First-principles data

Q: What does r2SCAN+D4 give for orthorhombic SiSe (space group No. 36)?
A: The max. principal κ<sub>L</sub> (300 K, BTE, r2SCAN) is 15.20 W/(m·K) and the isotope effect P = κ<sub>pure</sub>/κ<sub>nat</sub> − 1 on the lattice thermal conductivity at 300 K in vdW-corrected r2SCAN is 3.5 %.

Q: What does r²SCAN give for Cu2ZnSiTe2Se2 (space group C2)?
A: The max. principal κ<sub>L</sub> (300 K, BTE, r2SCAN) is 6.09 W/(m·K).

Task: estimate the r²SCAN result for orthorhombic CaGaO(BO<sub>3</sub>) (space group No. 37) (temperature: 300, grain: 20).
Answer: max. principal κ<sub>L</sub> (300 K, BTE, r2SCAN) 4.08 W/(m·K), r2SCAN-BTE orientationally averaged lattice thermal conductivity at 300 K in the isotopically pure limit 3.45 W/(m·K), r2SCAN BTE 4ph share of heat-carrying phonon scattering at T = 300 K 16.1 %, phonon mean-free-path at a normalised accumulated thermal conductivity of 0.5 at 300 K (Peierls–Boltzmann equation, r²SCAN) 41.3 nm, lattice thermal conductivity along the a axis at 300 K from the Boltzmann transport equation with r2SCAN 3.28 W/(m·K) and lattice thermal cond. κ<sub>latt</sub> ∥ b (T = 300 K, r2SCAN, Boltzmann eq.) 2.95 W/(m·K)

Task: estimate the r²SCAN result for CaZr(BO3)2 (space group R-3).
Answer: max. principal κ<sub>L</sub> (300 K, BTE, r2SCAN) 7.94 W/(m·K)

Task: estimate the r²SCAN result for triclinic Na<sub>3</sub>InO<sub>3</sub> (space group No. 2).
Answer: max. principal κ<sub>L</sub> (300 K, BTE, r2SCAN) 3.32 W/(m·K)

Q: What does r²SCAN give for 3R-CuGaO<sub>2</sub>?
A: The max. principal κ<sub>L</sub> (300 K, BTE, r2SCAN) is 42.21 W/(m·K).

Q: What does r²SCAN give for tetragonal BeCN<sub>2</sub> (space group No. 119)?
A: The max. principal κ<sub>L</sub> (300 K, BTE, r2SCAN) is 63.32 W/(m·K).

Task: estimate the r²SCAN result for tetragonal Hg<sub>2</sub>SnSiP<sub>4</sub> (space group No. 82).
Answer: max. principal κ<sub>L</sub> (300 K, BTE, r2SCAN) 2.04 W/(m·K)